Simulation summary

## bare Ru(0001) versus hydroxylated monoclinic ZrO2(-111), with 4.5 bridging OH per nm², initial uptake of bis(ethylcyclopentadienyl)ruthenium after the inhibitor (dimethylamino)trimethylsilane (100 Pa; a full layer wherever it stays), precursor at 10 Pa
transition-state theory on optB88-vdW//r²SCAN+rVV10 (no better than guessing on published processes) results
remark: r2SCAN+rVV10 missed its lab check on sticking probabilities; first steps on ideal surfaces, not a film's selectivity; this approach missed its lab check on selectivity; uptake on Ru(0001) is rough
log10 of the ratio of the uptake rate on Ru(0001) to that on ZrO$_2$ at 150 °C: 64.1